Calculated properties

Calculations on MoWTa2Si8 [Cmm2, #35] with GGA-PBEsol yield a ΔEf of -0.51 eV atom⁻¹. Calculations on AuCuSb [P4/nmm] with PET-OMat-S (machine-learned potential) yield a ΔEf of 0.04 eV atom⁻¹. With optB88-vdW, we obtain for Zr3HfN4 [P4/mmm, #123] (remark: doubtful: it includes the strain energy of another functional's geometry) a ΔEf of -1.97 eV atom⁻¹. Calculations on HfPtSe2Te2 [P2/m] with DFT-LDA (remark: doubtful: it includes the strain energy of another functional's geometry) yield a ΔEf of -0.63 eV atom⁻¹. As measured, In2O3 (R-3c) has a formation enthalpy of -925.92 kJ/mol, or -1.9193 eV/atom (α, 298 K). Calculations on rhombohedral In2O3 with GGA-PBE yield a ΔEf of -1.56 eV atom⁻¹. With GGA-PBE, we obtain for InAuAg2 [Fm-3m, #225] a ΔEf of -0.05 eV atom⁻¹. With BLYP, we obtain for Ir2RhTa [P4/mmm, #123] (remark: doubtful: it includes the strain energy of another functional's geometry) a ΔEf of -0.58 eV atom⁻¹. Calculations on Al2Cu3Ag3 [Pm, #6] with GGA-PBE (remark: doubtful: it includes the strain energy of another functional's geometry) yield a ΔEf of -0.03 eV atom⁻¹. Calculations on CuAlF4 [Cmmm] with GGA-PBEsol yield a ΔEf of -2.51 eV atom⁻¹. Calculations on PdTiGe [P-62m, #189] with GGA-PBEsol (remark: doubtful: it includes the strain energy of another functional's geometry) yield a ΔEf of -0.74 eV atom⁻¹. Calculations on ZrMoSe4 [P-6m2, #187] with rev-vdW-DF2 yield a ΔEf of -0.88 eV atom⁻¹. With DFT-LDA, we obtain for SiSI2 [C2/m, #12] (remark: doubtful: it includes the strain energy of another functional's geometry) a ΔEf of -0.26 eV atom⁻¹. With PBE+U, we obtain for PbNi6Gd12 [Im-3, #204] a ΔEf of -0.31 eV atom⁻¹. With MACE-MPA-0 (machine-learned potential), we obtain for VMnSi2 [P21, #4] a ΔEf of -0.44 eV atom⁻¹. With vdW-DF-cx, we obtain for TaWMoS6 [P3m1] (remark: doubtful: it includes the strain energy of another functional's geometry) a ΔEf of -1.24 eV atom⁻¹. Calculations on Au5Ba [P6/mmm, #191] with GGA-PBEsol yield a ΔEf of -0.44 eV atom⁻¹. Calculations on HfMo2N3 [C2/m] (C2/m order with 50% unlike pairs) with WC (remark: doubtful: it includes the strain energy of another functional's geometry) yield a ΔEf of -0.91 eV atom⁻¹. Calculations on Ta2VC3 [P-3m1] with WC (remark: doubtful: it includes the strain energy of another functional's geometry) yield a ΔEf of -0.58 eV atom⁻¹. Calculations on LaYSc2O6 [P4/mmm] with r2SCAN meta-GGA yield a ΔEf of -3.54 eV atom⁻¹. Calculations on L10-ordered GaMn with r2SCAN meta-GGA (remark: doubtful: it includes the strain energy of another functional's geometry) yield a ΔEf of -0.21 eV atom⁻¹. Calculations on Ni3Co4Fe7 [P4/mmm, #123] with GGA-PBE yield a ΔEf of -0.01 eV atom⁻¹. Calculations on AlGaInP3 [Cm, #8] with PBE+D3 yield a ΔEf of -0.42 eV atom⁻¹. Experimentally, TiO2 (phase not stated) has a formation enthalpy of -944.7 kJ/mol (298 K). With GGA-PBEsol, we obtain for TiO2(B) [C2/m] (remark: doubtful: it includes the strain energy of another functional's geometry) a ΔEf of -3.10 eV atom⁻¹. With GGA-PBEsol, we obtain for Ti2NBr [P-6m2, #187] a ΔEf of -1.01 eV atom⁻¹.